First-principles data

crystal & system & functional & remark & result \\
\hline
the gas-phase reaction CH3CH2OH + Si(OCH3)(OSiH3)3 → CH3OH + Si(OSiH3)3(OCH2CH3) & second reactant: a molecular model of a methoxy group; surface modeled: silica & ωB97X-D3(BJ) & - & r(H–O) of the reacting bond in the first reactant 0.96 angstrom; MBO(H–O) for the reacting bond in the first reactant 0.98; reacting Si-O bond distance in reactant 2 1.62 angstrom; Mayer bond index for the Si-O bond that reacts in the second reactant 1.24; Hirshfeld atomic charge of Si at the reaction center in reactant 2 0.6 e \\
transition-state structure for vapor-phase formation of CH3OH and Si(OSiH3)3(OCH2CH3) from CH3CH2OH and Si(OCH3)(OSiH3)3 & singlet path; second reactant: a molecular model of a methoxy group; surface modeled: silica & ωB97X-D3(BJ) & - & breaking H–O bond length 1.12 angstrom; Mayer bond order of the breaking H–O bond 0.57; breaking Si–O bond length 1.88 angstrom; Mayer bond order of the breaking Si–O bond 0.75; bond-forming H···O distance 1.32 angstrom; H–O Mayer bond order (forming bond) 0.33 \\
transition state of the gas-phase protolysis Rh(acac)3 + HI → Rh(acac)2I + Hacac & singlet path; Hacac: acetylacetone (enol), acac: acetylacetonate & ωB97X-D3(BJ) & - & bond-forming H···O distance 1.01 angstrom; H–O Mayer bond order (forming bond) 0.79 \\
the reactant complex of the gas-phase reaction MoO2Br2 + SiF(OH)(OSiH3)2 → MoO(OSiF(OSiH3)2)(OH)Br2 & singlet; second reactant: a molecular model of a silanol beside a fluoride; surface modeled: silica & ωB97X-D3(BJ) & - & H–O distance (bond broken in the reaction) 0.96 angstrom; Mayer bond order of the reaction's scissile H–O bond 0.91; distance between the Mo and O atoms that become bonded in the reaction 2.48 angstrom; molybdenum-oxygen bond order from Mayer analysis for the bond that the reaction forms 0.17; distance between the H and O atoms that become bonded in the reaction 2.67 angstrom; hydrogen-oxygen bond order from Mayer analysis for the bond that the reaction forms 0.00 \\
first-order saddle point on the gas-phase addition pathway from VOCl3 + H2O to V(OH)2Cl3 & singlet path & ωB97X-D3(BJ) & - & breaking H–O bond length 1.29 angstrom; Mayer bond order of the breaking H–O bond 0.34; bond-forming V···O distance 1.98 angstrom; V–O Mayer bond order (forming bond) 0.81; bond-forming H···O distance 1.14 angstrom; H–O Mayer bond order (forming bond) 0.54 \\
transition state of the gas-phase silylation Cu(acac)2 + SiH4 → Cu(SiH3)(acac) + Hacac & doublet path; Hacac: acetylacetone (enol), acac: acetylacetonate & ωB97X-D3(BJ) & - & bond-forming H···O distance 1.29 angstrom; H–O Mayer bond order (forming bond) 0.34 \\
the reactant complex of the gas-phase reaction MoOCl4 + Si(OH)(OSiH3)3 → Mo(OSi(OSiH3)3)(OH)Cl4 & singlet; second reactant: a molecular model of a lone silanol; surface modeled: silica & ωB97X-D3(BJ) & - & H–O distance (bond broken in the reaction) 0.97 angstrom; Mayer bond order of the reaction's scissile H–O bond 0.89; distance between the Mo and O atoms that become bonded in the reaction 2.40 angstrom; molybdenum-oxygen bond order from Mayer analysis for the bond that the reaction forms 0.21; distance between the H and O atoms that become bonded in the reaction 4.43 angstrom; hydrogen-oxygen bond order from Mayer analysis for the bond that the reaction forms 0.00 \\
reactant complex of the gas-phase reaction Ru(chd)(CO)2 + Si(OH)2(OSiH3)2 → RuH(OSi(OH)(OSiH3)2)(chd)(CO)2 & singlet; second reactant: a molecular model of a geminal silanol; surface modeled: silica; chd: 1,3-cyclohexadiene & ωB97X-D3(BJ) & - & H–O distance (bond broken in the reaction) 0.96 angstrom; Mayer bond order of the reaction's scissile H–O bond 0.93; distance between the Ru and H atoms that become bonded in the reaction 5.04 angstrom; ruthenium-hydrogen bond order from Mayer analysis for the bond that the reaction forms 0.00; distance between the Ru and O atoms that become bonded in the reaction 4.30 angstrom; ruthenium-oxygen bond order from Mayer analysis for the bond that the reaction forms 0.00 \\
gas-phase reaction Ru(dmbd)(CO)2 + Si(OH)(NH2)3 → RuH(OSi(NH2)3)(dmbd)(CO)2 & second reactant: a molecular model of a silanol on nitride; surface modeled: silicon nitride; dmbd: 2,3-dimethylbutadiene & ωB97X-D3(BJ) & the new group bends back onto the metal, which a surface may not allow; the path may end in a higher isomer of the product & product H-O distance for the bond that was broken 3.74 angstrom; MBO of the broken H–O bond in the product 0.03; Ru–H internuclear separation for the product's new bond 1.59 angstrom; BO_Mayer(Ru–H) of the new bond in the product 0.90; Ru–O internuclear separation for the product's new bond 2.18 angstrom; BO_Mayer(Ru–O) of the new bond in the product 0.46 \\
transition state of the gas-phase reaction CH3C(O)OH + Si(OH)(OSiH3)3 → H2O + Si(OSiH3)3(OC(O)(CH3)) & singlet path; second reactant: a molecular model of a lone silanol; surface modeled: silica & ωB97X-D3(BJ) & - & breaking H–O bond length 1.42 angstrom; Mayer bond order of the breaking H–O bond 0.28; breaking Si–O bond length 1.85 angstrom; Mayer bond order of the breaking Si–O bond 0.81; bond-forming H···O distance 1.06 angstrom; H–O Mayer bond order (forming bond) 0.73 \\
gas-phase reaction Mo(cyclo[CH2CHCHCHCHCHCH])(CO)2 + C6H5OH → MoH(cyclo[CH2CHCHCHCHCHCH])(OC6H5)(CO)2 & second reactant: a molecular model of a phenolic hydroxyl; surface modeled: an oxidised carbon mask, or a resist & ωB97X-D3(BJ) & a species has a lower, rearranged form & product H-O distance for the bond that was broken 3.53 angstrom; MBO of the broken H–O bond in the product 0.00; Mo–H internuclear separation for the product's new bond 1.70 angstrom; BO_Mayer(Mo–H) of the new bond in the product 0.79; Mo–O internuclear separation for the product's new bond 2.09 angstrom; BO_Mayer(Mo–O) of the new bond in the product 0.63 \\
the gas-phase reaction CH3CH2OH + Si(OH)3(Si(OH)3) → SiH(OH)3 + Si(OH)3(OCH2CH3) & second reactant: a molecular model of an oxygen vacancy, which is an Si-Si bond; surface modeled: silica & ωB97X-D3(BJ) & - & r(H–O) of the reacting bond in the first reactant 0.96 angstrom; MBO(H–O) for the reacting bond in the first reactant 0.98; bond length r(Si–Si) for the reacting bond of reactant 2 2.32 angstrom; MBO(Si–Si) for the reacting bond in the second reactant 0.88; Hirshfeld atomic charge of Si at the reaction center in reactant 2 0.42 e \\
the gas-phase reaction CH3C(O)OH + Si(OCH3)(OSiH3)3 → CH3OH + Si(OSiH3)3(OC(O)(CH3)) & second reactant: a molecular model of a methoxy group; surface modeled: silica & ωB97X-D3(BJ) & - & r(H–O) of the reacting bond in the first reactant 0.97 angstrom; MBO(H–O) for the reacting bond in the first reactant 0.95; reacting Si-O bond distance in reactant 2 1.62 angstrom; Mayer bond index for the Si-O bond that reacts in the second reactant 1.24; Hirshfeld atomic charge of Si at the reaction center in reactant 2 0.6 e \\
reactant complex of the gas-phase protolysis Ir(acac)(cod) + HCl → Ir(cod)Cl + Hacac & singlet; Hacac: acetylacetone (enol), acac: acetylacetonate, cod: 1,5-cyclooctadiene & ωB97X-D3(BJ) & - & distance between the H and O atoms that become bonded in the reaction 2.70 angstrom; hydrogen-oxygen bond order from Mayer analysis for the bond that the reaction forms 0.00 \\
the product complex of the gas-phase protolysis Cu(hfac)(vtms) + HCl → Cu(vtms)Cl + Hhfac & singlet; Hhfac: hexafluoroacetylacetone (enol), hfac: hexafluoroacetylacetonate, vtms: vinyltrimethylsilane, SiC5H12 & ωB97X-D3(BJ) & - & distance between the H and O atoms that become bonded in the reaction 1.00 angstrom; hydrogen-oxygen bond order from Mayer analysis for the bond that the reaction forms 0.82 \\
the transition state of the gas-phase reaction MoO2Br2 + HOSiH2OSiH2OH → MoO(OSiH2OSiH2OH)(OH)Br2 & singlet path; path: proton relay through the neighboring OH; second reactant: a molecular model of a pair of neighbouring silanols; surface modeled: silica & ωB97X-D3(BJ) & - & H-O distance (shorter forming bond) 1.02 Å; H-O Mayer bond order (shorter forming bond) 0.82; H-O distance (longer forming bond) 1.35 Å; H-O Mayer bond order (longer forming bond) 0.31 \\
transition state of the gas-phase reaction CH3C(O)OH + SiF(OSiH3)3 → HF + Si(OSiH3)3(OC(O)(CH3)) & singlet path; second reactant: a molecular model of a fluoride; surface modeled: silica & ωB97X-D3(BJ) & - & breaking H–O bond length 1.18 angstrom; Mayer bond order of the breaking H–O bond 0.54; breaking Si–F bond length 2.01 angstrom; Mayer bond order of the breaking Si–F bond 0.50; bond-forming H···F distance 1.15 angstrom; H–F Mayer bond order (forming bond) 0.48 \\
the transition state of the gas-phase reaction CH3C(O)OH + SiH(OSiH3)3 → H2 + Si(OSiH3)3(OC(O)(CH3)) & singlet path; second reactant: a molecular model of a hydride; surface modeled: silica & ωB97X-D3(BJ) & - & breaking H–O bond length 1.13 angstrom; Mayer bond order of the breaking H–O bond 0.57; breaking Si–H bond length 1.62 angstrom; Mayer bond order of the breaking Si–H bond 0.59; d(H–H) of the forming bond 1.09 angstrom; Mayer bond order of the forming H-H bond 0.36 \\
the gas-phase reaction CH3CH2OH + Si(OH)(OSiH3)3 → H2O + Si(OSiH3)3(OCH2CH3) & second reactant: a molecular model of a lone silanol; surface modeled: silica & ωB97X-D3(BJ) & - & r(H–O) for the bond formed in the first product 0.96 angstrom; first-product Mayer bond order for the newly created H–O bond 1.00; length of the newly formed Si–O bond in the second product 1.63 angstrom; second-product Mayer bond order for the newly created Si–O bond 1.22; Hirshfeld charge of the reaction-site Si atom in the second product 0.60 e \\
the transition state of the gas-phase addition Ta((CH3)3CN)(N(CH3)2)3 + H2O → Ta((CH3)3CNH)(N(CH3)2)3(OH) & singlet path & ωB97X-D3(BJ) & - & breaking H–O bond length 1.21 angstrom; Mayer bond order of the breaking H–O bond 0.51; bond-forming Ta···O distance 2.34 angstrom; Ta–O Mayer bond order (forming bond) 0.52; bond-forming H···N distance 1.32 angstrom; H–N Mayer bond order (forming bond) 0.35 \\
transition state of the gas-phase reaction Mo(CO)5 + B(OH)(OSiH3)2 → MoH(OB(OSiH3)2)(CO)5 & singlet path; second reactant: a molecular model of boron's hydroxyl; surface modeled: silica & ωB97X-D3(BJ) & - & breaking H–O bond length 1.47 angstrom; Mayer bond order of the breaking H–O bond 0.19; bond-forming Mo···H distance 1.72 angstrom; Mo–H Mayer bond order (forming bond) 0.50; bond-forming Mo···O distance 2.22 angstrom; Mo–O Mayer bond order (forming bond) 0.36 \\
product complex of the gas-phase reaction Hf(CH3O)(MeCp)2(CH3) + Si(OH)(NH2)3 → Hf(OSi(NH2)3)(MeCp)2(CH3) + CH3OH & singlet; second reactant: a molecular model of a silanol on nitride; surface modeled: silicon nitride & ωB97X-D3(BJ) & - & distance between the H and O atoms that become bonded in the reaction 0.98 angstrom; hydrogen-oxygen bond order from Mayer analysis for the bond that the reaction forms 0.90 \\
reactant complex of the gas-phase reaction Al(CH3CH(CH3)O)(CH3)2 + SiH3OH → Al(OSiH3)(CH3)2 + CH3CH(CH3)OH & singlet; second reactant: a molecular model of a lone silanol, in its smallest model; surface modeled: silica & ωB97X-D3(BJ) & - & distance between the H and O atoms that become bonded in the reaction 1.97 angstrom; hydrogen-oxygen bond order from Mayer analysis for the bond that the reaction forms 0.06 \\
the transition state of the gas-phase protolysis Ir(acac)(cod) + HI → Ir(cod)I + Hacac & singlet path; Hacac: acetylacetone (enol), acac: acetylacetonate, cod: 1,5-cyclooctadiene & ωB97X-D3(BJ) & - & bond-forming H···O distance 1.20 angstrom; H–O Mayer bond order (forming bond) 0.41 \\
the transition state of the gas-phase addition CrO2Cl2 + CH3OH → CrO(CH3O)(OH)Cl2 & singlet path & ωB97X-D3(BJ) & - & breaking H–O bond length 1.30 angstrom; Mayer bond order of the breaking H–O bond 0.31; bond-forming Cr···O distance 1.99 angstrom; Cr–O Mayer bond order (forming bond) 0.71; bond-forming H···O distance 1.12 angstrom; H–O Mayer bond order (forming bond) 0.59 \\
reactant complex of the gas-phase reaction CH3C(O)OH + Si(OH)(OSiH3)3 → H2O + Si(OSiH3)3(OC(O)(CH3)) & singlet; second reactant: a molecular model of a lone silanol; surface modeled: silica & ωB97X-D3(BJ) & - & H–O distance (bond broken in the reaction) 0.99 angstrom; Mayer bond order of the reaction's scissile H–O bond 0.93; Si–O distance (bond broken in the reaction) 1.66 angstrom; Mayer bond order of the reaction's scissile Si–O bond 1.18; distance between the H and O atoms that become bonded in the reaction 1.74 angstrom; hydrogen-oxygen bond order from Mayer analysis for the bond that the reaction forms 0.07 \\
gas-phase reaction RuO4 + SiH3OH → RuO3(OSiH3)(OH) & second reactant: a molecular model of a lone silanol, in its smallest model; surface modeled: silica & ωB97X-D3(BJ) & a species has a lower, rearranged form & product H-O distance for the bond that was broken 3.24 angstrom; MBO of the broken H–O bond in the product 0.00; Ru–O internuclear separation for the product's new bond 1.89 angstrom; BO_Mayer(Ru–O) of the new bond in the product 0.89; H–O internuclear separation for the product's new bond 0.97 angstrom; BO_Mayer(H–O) of the new bond in the product 0.94 \\
reactant complex of the gas-phase reaction Hf(CH3O)3Cp + B(OH)(OSiH3)2 → Hf(OB(OSiH3)2)(CH3O)2Cp + CH3OH & singlet; second reactant: a molecular model of boron's hydroxyl; surface modeled: silica & ωB97X-D3(BJ) & - & distance between the H and O atoms that become bonded in the reaction 2.73 angstrom; hydrogen-oxygen bond order from Mayer analysis for the bond that the reaction forms 0.00 \\
gas-phase protolysis Ni(acac)2 + CH3OH → Ni(CH3O)(acac) + Hacac & Hacac: acetylacetone (enol), acac: acetylacetonate & ωB97X-D3(BJ) & - & reacting H-O bond distance in reactant 2 0.96 angstrom; Mayer bond index for the H-O bond that reacts in the second reactant 0.98 \\
entrance-channel complex of the gas-phase MoO2I2 + CH3OH → MoO(CH3O)(OH)I2 addition & singlet & ωB97X-D3(BJ) & - & H–O distance (bond broken in the reaction) 0.97 angstrom; Mayer bond order of the reaction's scissile H–O bond 0.94; distance between the Mo and O atoms that become bonded in the reaction 2.40 angstrom; molybdenum-oxygen bond order from Mayer analysis for the bond that the reaction forms 0.25; distance between the H and O atoms that become bonded in the reaction 3.25 angstrom; hydrogen-oxygen bond order from Mayer analysis for the bond that the reaction forms 0.00 \\
the gas-phase reaction Ru(C6H6) + Si(OH)(NH2)3 → RuH(OSi(NH2)3)(C6H6) & second reactant: a molecular model of a silanol on nitride; surface modeled: silicon nitride & ωB97X-D3(BJ) & - & reacting H-O bond distance in reactant 2 0.96 angstrom; Mayer bond index for the H-O bond that reacts in the second reactant 0.94 \\
the transition state of the gas-phase protolysis Rh(acac)3 + CH3OH → Rh(CH3O)(acac)2 + Hacac & singlet path; Hacac: acetylacetone (enol), acac: acetylacetonate & ωB97X-D3(BJ) & - & bond-forming H···O distance 1.14 angstrom; H–O Mayer bond order (forming bond) 0.56 \\